Calculated properties

Formula; Symmetry; Method; Remark; E_form [eV per atom]
Cu3 Ru2; I4/mmm, No. 139; rev-vdW-DF2; -; 0.30
Cd2 Ge2 P3 Sb1; C2, No. 5; LDA; -; -0.03
S1 Se7 Zr4; P3m1, No. 156; r2SCAN+D3(BJ); -; -1.62
As1 P1 S4 Ti4; P2/m, No. 10; PET-OMAD-S (machine-learned potential); doubtful: it includes the strain energy of another functional's geometry; -1.25
Mg1 Sn1 Zr2; I4/mmm, No. 139; r²SCAN; -; -0.37
Ba4 Ga3 Si5; P3m1, No. 156; HSE; -; -0.46
stannite CuZn2InS4; -; r²SCAN; -; -0.82
Au2 Hf1 Rb2 S4; C222, No. 21; HSE; -; -1.06
In4AlSbP4; Imm2; r²SCAN; -; -0.37
Bi1 Ca4 I1 S1 Se1; I-4m2, No. 119; GGA-PBEsol; -; -1.58
Zr2AlC MAX phase; P63/mmc; HSE; -; -0.80
N3 Sc1 W1; P21/m, No. 11; LDA; -; -1.28